DFT results

When CaYZn (space group I4mm, No. 107) is calculated with hybrid DFT (HSE06) (remark: without LO-TO splitting), the top optical phonon is 170 cm⁻¹. We ran DFT (r2SCAN) on KGe2H3O5 (space group P1, No. 1) and found that its lowest optical phonon at the zone centre (negative if imaginary) is 52.58 cm⁻¹, its mean electronic relative permittivity is 2.677 and its long-wavelength refractive index (mean over directions) is 1.636. We ran hybrid DFT (HSE06) on Hf3C2O (space group P-3m1, No. 164) (remark: without LO-TO splitting) and found that its top optical phonon is 645 cm⁻¹. When Sr8Co3Ru (space group Pm-3m) is calculated with DFT (r2SCAN) (remark: doubtful), the lowest optical phonon at the zone centre (negative if imaginary) is -31.38 cm⁻¹. When MoFe3Si2 (space group P4/mmm) (+1.6% uniaxial strain along [001]) is calculated with DFT (PBEsol), the density of states within about 0.2 eV of the Fermi level is 0.620 states/eV per atom, the energy relative to the unstrained cell is 2.872 meV/atom and the uniaxial stress, positive in tension is 4.575 GPa. When Rb2V2Br5Cl (space group Amm2, No. 38) is calculated with PBEsol+DMFT (remark: not the ground state), the theoretical band gap is 2.72 eV. We ran DFT (PBEsol) on SnGePAs (space group R3m, No. 160) and found that its theoretical band gap is 0.00 eV. When Te2Se (space group P63mc) (+1% uniaxial strain along [1-100]) is calculated with evGW0@PBEsol, the theoretical band gap is 0.64 eV. When Pt2Mo-type VNi2 (space group Immm, No. 71) (uniaxial [001] strain of +3%, laterally clamped) is calculated with MEAM (force field) (remark: doubtful: it relaxed to a cell whose proportions differ from the given one's by over 8%), the lowest optical phonon at the zone centre (negative if imaginary) is 200.8 cm⁻¹. We ran hybrid DFT (HSE06) on Pb3HgS4 (space group P4/mmm) and found that its theoretical band gap is 0.00 eV. When HfTi2S6 (space group P-31m, No. 162) is calculated with r2SCAN+D3(BJ), the density is 4.266 g/cm³, the mean distance to the nearest neighbour is 2.441 Å, the lattice constant a is 6.035 Å, the lattice constant c is 5.759 Å and the mean distance from the Ti site to its 6 nearest neighbours is 2.431 Å. When Ba2LaTaO6 (space group R-3, No. 148) (uniaxial strain ∥ [1-100]: +2.4%) is calculated with DFT (PBEsol) (remark: doubtful: the cells may differ in a second way, such as a distortion that only some of them made, so their differences needn't come from the stated change), the theoretical band gap is 3.55 eV. When ZrPtGe (space group F-43m) (-4.5% biaxial strain in the (001) plane, other dimensions held) is calculated with LDA (VWN), the theoretical band gap is 1.27 eV. We ran hybrid DFT (HSE06) on Hf3TaN (space group Pm-3m, No. 221) and found that its volume is 17.6 Å³ per atom. We ran DFT (PBEsol) on AgCuSn (space group I4mm, No. 107) and found that its density of states within about 0.2 eV of the Fermi level is 0.282 states/eV per atom, its shear modulus (Hill average) is 16.79 GPa, its Young's modulus (Hill average) is 47.67 GPa, its elastic constant C11 is 98.92 GPa, its elastic constant C12 is 95.19 GPa and its elastic constant C13 is 90.03 GPa. When Pt3Ni2Cd (space group P4/mmm, No. 123) is calculated with DFT (r2SCAN) (remark: doubtful; without LO-TO splitting), the top optical phonon is 238 cm⁻¹. We ran DFT-LDA on ordered In0.25Al0.75Se (space group P6_3mc, No. 186) and found that its hole mass (harmonic mean over directions) is 0.375 m_e. When B4P2AsSb (space group Pmm2, No. 25) is calculated with GFN1-xTB (tight binding) (remark: without LO-TO splitting), the top optical phonon is 743 cm⁻¹. When HgGa2S2Se2 (space group C2, No. 5) (3 GPa) is calculated with PET-OMat-S (machine-learned potential), the volume is 23.6 Å³ per atom. We ran r2SCAN+D4 on CsBi2F7 (space group Cmmm, No. 65) (remark: doubtful: it includes the strain energy of another functional's geometry) and found that its energy of formation is -2.75 eV per atom. When Pt3Mg (space group Cmmm, No. 65) is calculated with HSEsol+SOC, the lowest optical phonon at the zone centre (negative if imaginary) is 84.54 cm⁻¹. We ran DFT-LDA on Ti3Ir2Pd (space group P4/mmm, No. 123) and found that its theoretical band gap is 0.00 eV. We ran DFT (r2SCAN) on 4H-silicon carbide (applied [0001]–[1-100] shear of +1.5%) and found that its lowest optical phonon at the zone centre (negative if imaginary) is 199.7 cm⁻¹. When NaCl-type indium monoselenide (uniaxial strain ∥ [001]: +1%) is calculated with PET-OMAD-S (machine-learned potential) (remark: without LO-TO splitting), the top optical phonon is 105 cm⁻¹. When unstrained InSe (γ (3R), R3m) is measured, the highest zone-centre phonon is 225 cm⁻¹ (single crystal, A1 nonpolar mode, Raman scattering). When Ag7Cu (space group Fm-3m, No. 225) is calculated with DFT (PBEsol), the density of states within about 0.2 eV of the Fermi level is 0.287 states/eV per atom, the shear modulus (Hill average) is 41.45 GPa, the Young's modulus (Hill average) is 111.8 GPa, the elastic constant C11 is 152.3 GPa, the elastic constant C12 is 107.7 GPa and the elastic constant C44 is 62.73 GPa. When Ni6GaAs (space group P4/mmm) is calculated with DFT (PBEsol), the elastic constant C33 is 298.4 GPa, the elastic constant C44 is 112.7 GPa, the Poisson's ratio (Hill average) is 0.315, the longitudinal speed of sound in a polycrystal is 5.955 km/s, the transverse speed of sound in a polycrystal is 3.098 km/s and the elastic Debye temperature is 464.2 K. We ran SevenNet-0 (machine-learned potential) on TaWIr10 (space group C2/m, No. 12) and found that its bulk modulus is 327 GPa. We ran hybrid DFT (HSE06) on HfIr2Ga (space group I4/mmm, No. 139) (-2.4% biaxial strain in (001), no Poisson relaxation) and found that its density of states within about 0.2 eV of the Fermi level is 0.178 states/eV per atom, its mean Fermi velocity is 10.88 10⁵ m/s, its energy relative to the unstrained cell is 31.75 meV/atom and its mean in-plane stress, positive in tension is -14.37 GPa. We ran AM05 on InSc3O6 (space group R-3) and found that its energy of formation is -3.04 eV per atom. We ran DFT-LDA on Na2MnSnS4 (space group I-4, No. 82) (at the lattice parameters of Na2MnSnSe4) and found that its net moment is 0.00 μB per atom. When In3Sn2GeSb3 (space group R3, No. 146) is calculated with PBEsol+D3(BJ), the energy of formation is -0.01 eV per atom. When HfTiN2S (space group I4mm, No. 107) ((001) biaxial strain, ε = +0.5%) is calculated with hybrid DFT (HSE06) (remark: without LO-TO splitting), the top optical phonon is 677 cm⁻¹.